Y2IrSi3 [P63/mmc] by r²SCAN -> n(Y 4d) per atom summed over filled states 2.1, barycentre of the filled part of the Y 4d band referenced to the Fermi energy -2.80 eV, n(Ir 5d) per atom summed over filled states 8.2, barycentre of the filled part of the Ir 5d band referenced to the Fermi energy -2.99 eV, n(Si 3p) per atom summed over filled states 2.9, barycentre of the filled part of the Si 3p band referenced to the Fermi energy -3.70 eV
NaNb3Te4O16 [P21/m] by r²SCAN -> n(O 2p) per atom summed over filled states 4.9, centroid of the occupied O 2p PDOS (E<sub>VBM</sub> = 0) -2.82 eV
triclinic NiSeO<sub>2</sub> [P1, triclinic] by r2SCAN+U -> n(Ni 3d) per atom summed over filled states 8.3, centroid of the occupied Ni 3d PDOS (E<sub>VBM</sub> = 0) -3.65 eV, n(Se 4p) per atom summed over filled states 3.1, centroid of the occupied Se 4p PDOS (E<sub>VBM</sub> = 0) -3.58 eV, n(O 2p) per atom summed over filled states 4.8, centroid of the occupied O 2p PDOS (E<sub>VBM</sub> = 0) -3.92 eV
trigonal SiAs<sub>4</sub>Te<sub>7</sub> [P-3m1, trigonal] by r2SCAN+rVV10 -> n(Si 3p) per atom summed over filled states 2.3, centroid of the occupied Si 3p PDOS (E<sub>VBM</sub> = 0) -4.54 eV, n(As 4s) per atom summed over filled states 1.9, centroid of the occupied As 4s PDOS (E<sub>VBM</sub> = 0) -11.06 eV, n(As 4p) per atom summed over filled states 3.0, centroid of the occupied As 4p PDOS (E<sub>VBM</sub> = 0) -4.42 eV
orthorhombic SnGeSe<sub>2</sub> [Pmc2<sub>1</sub>, orthorhombic] by r2SCAN+rVV10 -> n(Se 4p) per atom summed over filled states 4.4, centroid of the occupied Se 4p PDOS (E<sub>VBM</sub> = 0) -2.93 eV
tetragonal C<sub>8</sub>H<sub>6</sub>ClNO<sub>3</sub> [P4<sub>3</sub>, tetragonal] by r2SCAN+rVV10 -> n(N 2p) per atom summed over filled states 3.5, centroid of the occupied N 2p PDOS (E<sub>VBM</sub> = 0) -2.80 eV, n(Cl 3p) per atom summed over filled states 5.1, centroid of the occupied Cl 3p PDOS (E<sub>VBM</sub> = 0) -2.19 eV
tetragonal CuPd<sub>6</sub>Zr [P4/mmm, tetragonal] by r²SCAN -> n(Zr 4d) per atom summed over filled states 2.7, barycentre of the filled part of the Zr 4d band referenced to the Fermi energy -3.10 eV, n(Pd 4d) per atom summed over filled states 9.3, barycentre of the filled part of the Pd 4d band referenced to the Fermi energy -2.76 eV, n(Cu 3d) per atom summed over filled states 9.8, barycentre of the filled part of the Cu 3d band referenced to the Fermi energy -1.99 eV
YAgSi [P-62m] by r²SCAN -> n(Y 4d) per atom summed over filled states 2.2, barycentre of the filled part of the Y 4d band referenced to the Fermi energy -2.57 eV, n(Ag 4d) per atom summed over filled states 9.7, barycentre of the filled part of the Ag 4d band referenced to the Fermi energy -5.35 eV, n(Si 3p) per atom summed over filled states 3.4, barycentre of the filled part of the Si 3p band referenced to the Fermi energy -2.52 eV
triclinic C<sub>16</sub>H<sub>11</sub>NO<sub>3</sub> [P-1, triclinic] by r2SCAN+rVV10 -> n(N 2p) per atom summed over filled states 3.6, centroid of the occupied N 2p PDOS (E<sub>VBM</sub> = 0) -5.93 eV
monoclinic ScYLi<sub>2</sub>S<sub>4</sub> [P2/m, monoclinic] by r²SCAN -> n(Y 4d) per atom summed over filled states 1.8, n(Sc 3d) per atom summed over filled states 1.6, n(S 3p) per atom summed over filled states 4.9, centroid of the occupied S 3p PDOS (E<sub>VBM</sub> = 0) -1.90 eV
orthorhombic NiLa<sub>4</sub>Te<sub>3</sub> [Cmmm, orthorhombic] by r2SCAN+rVV10 -> n(Te 5s) per atom summed over filled states 1.6, barycentre of the filled part of the Te 5s band referenced to the Fermi energy -11.79 eV, n(Te 5p) per atom summed over filled states 4.4, barycentre of the filled part of the Te 5p band referenced to the Fermi energy -3.57 eV
triclinic SnGa<sub>2</sub>In<sub>5</sub> [P-1, triclinic] by r²SCAN -> n(Ga 4p) per atom summed over filled states 2.0, barycentre of the filled part of the Ga 4p band referenced to the Fermi energy -3.38 eV, n(Sn 5s) per atom summed over filled states 1.5, barycentre of the filled part of the Sn 5s band referenced to the Fermi energy -6.73 eV, n(Sn 5p) per atom summed over filled states 2.4, barycentre of the filled part of the Sn 5p band referenced to the Fermi energy -2.84 eV